Simulation summary

Eu5Ru2O12 in C2/m, monoclinic by DFT-r2SCAN => net moment 0.00 μB per atom
Y4As2O in I4/mmm, tetragonal by r2SCAN+rVV10 => volume 21.7 Å³ per atom
C6N4S2Cl2 in P21/c, monoclinic by DFT-HSE06 => calculated band gap 3.19 eV
NbGaGe in Cmcm, orthorhombic, (010) surface plane by the study of adsorption in HSE06+D4 (starting from r2SCAN's structures) => adsorption energy of H by HSE06+D4 -0.16 eV, adsorption energy of N by HSE06+D4 0.10 eV, adsorption energy of H less that of N by HSE06+D4 -0.26 eV